Simulation summary

## HfPd3 (R-3m)
r²SCAN results
computed bandgap energy: 0.0 eV

## Sc3AlN4 (Pm)
GGA-PBE results
cell parameter a: 4.524 angstrom
lattice parameter b: 3.579 angstrom
lattice parameter c: 6.322 angstrom
mass density: 3.534 g cm⁻³
average nearest-neighbor distance: 2.043 angstrom
angle between the a and c axes of the conventional cell: 90.04 degrees

## Mg3Hf2O7 (Cmc21), +3% biaxial strain in the (001) plane
vdW-DF-C09 results
harmonic mean of the directional hole effective masses: 0.887 mₑ

## MgCdZn3S5 (R3m)
GGA-PBE results
harmonic mean of the directional hole effective masses: 0.550 mₑ

## magnesium ditelluride (R-3m)
revPBE+D3(BJ) results
avg. Fermi velocity vF: 3.558 10⁵ m/s

## hexagonal delafossite ScCuO2, -0.8% equibiaxial strain in (0001)
HSE06 results
remark: doubtful: the step to a band edge, which was taken from another method's bands, may not hold here
computed bandgap energy: 3.8 eV
expt.: unstrained ScCuO2 (phase not stated): optical gap 3.3 eV

## lutetium niobate (Pmc2_1)
GGA-PBE results
remark: doubtful
harmonic mean of the directional hole effective masses: 3.823 mₑ

## nickel, FM spin arrangement
MS2 results
magnetic moment per atom: 0.8 μB per atom
expt.: Ni (Fm-3m): saturation moment per atom 0.606 μB (at absolute zero)

## InGaAs2 (P3m1)
PBEsol+D3 results
formation energy per atom: -0.2 eV per atom

## RbMnNiF6 (Imma)
PBE+U results
cell parameter a: 7.205 angstrom
lattice parameter b: 7.718 angstrom
lattice parameter c: 10.18 angstrom

## 312 MAX phase Ti3C2Ge, -1.5% equibiaxial strain in (0001)
GGA-PBEsol results
density of states within about 0.4 eV of the Fermi energy: 0.306 states/eV per atom
strain energy per atom: 7.410 meV per atom
direction-averaged in-plane stress σip (positive for tension): -6.655 GPa

## MgCd3S2Se2 (Amm2), -2.4% equibiaxial strain in (010)
GGA-PBEsol results
average volume per atom: 25 A^3/atom

## Sn5Si7 (P3m1)
GGA-PBEsol results
mass density: 4.265 g cm⁻³
average nearest-neighbor distance: 2.484 angstrom
cell parameter a: 4.154 angstrom
lattice parameter c: 20.58 angstrom
mean Sn-site bond distance (CN = 4): 2.598 angstrom

## dihafnium nitride (P4_2/mnm)
GGA-PBEsol results
mass density: 13.61 g cm⁻³
average nearest-neighbor distance: 2.213 angstrom
cell parameter a: 5.295 angstrom
lattice parameter c: 3.228 angstrom
mean Hf-site bond distance (CN = 3): 2.221 angstrom

## In5P4As (Imm2), +3% uniaxial strain along [010], other dimensions held
PBE+D4 results
strain energy per atom: 7.915 meV per atom
uniaxial normal stress (compression negative): 3.076 GPa

## Nb2CuCo (P4/mmm)
GGA-PBE results
cell parameter a: 2.766 angstrom
lattice parameter c: 7.664 angstrom
mass density: 8.733 g cm⁻³
average nearest-neighbor distance: 2.688 angstrom
shortest bond length from Co to its first coordination sphere: 2.663 angstrom
distance from cobalt to the furthest atom in its first coordination sphere: 2.766 angstrom